DFT results

transition-state theory on optB88-vdW//r²SCAN+rVV10 gives dicarbonyl(cyclopentadienyl)(ethyl)ruthenium adsorbed on a full inhibitor layer of acetic acid (bound by AcOH → C2H3O2* + ½ H2; 7.6 per nm²), less one molecule per cell, on clean ruthenium (0001) surface (in-plane cell area 1.57 nm²) (remark: not checked against measurements; with estimated vibrations) a 150 °C rate constant for desorption as the intact molecule, as log10(k/s⁻¹) of 11.7 and a 250 °C rate constant for desorption as the intact molecule, as log10(k/s⁻¹) of 12.9.
transition-state theory on ωB97M-V//r²SCAN+rVV10 predicts that a full inhibitor layer of imidazole (bound by imidazole → imidazole*) on a-SiO2 with an OH site density of 4.1 sites/nm² (1.45 nm² periodic slab, molecular surface concentration 4.8 nm⁻²) (remark: r2SCAN+rVV10 missed its lab check on layers' densities and losses; one patch of a glass that a learned potential made; the slab has a lower form; this layer may not form) has a 150 °C rate constant for desorption as the intact molecule, as log10(k/s⁻¹) of 7.8, a 250 °C rate constant for desorption as the intact molecule, as log10(k/s⁻¹) of 9.6, a 350 °C rate constant for desorption as the intact molecule, as log10(k/s⁻¹) of 10.7 and a 450 °C rate constant for desorption as the intact molecule, as log10(k/s⁻¹) of 11.6.